1. GaMn (Pm3̄m, cubic): PBEsol (remark: not the ground state) ΔE_f 0.02 eV atom⁻¹